Computed values

With DFT-LDA, we obtain for Cd substituting for Ag in Pd2Au5Ag (Pbam) (1 in 4) a density of states within about 0.4 eV of the Fermi level of 0.336 states/eV per atom.
Calculations on neutral In on the Ga site in tetragonal Ga4In4Mg (I4/mmm, No. 139) (27-atom supercell, referenced to the pure elements) with DFT (r2SCAN) yield a defect formation energy of -0.21 eV.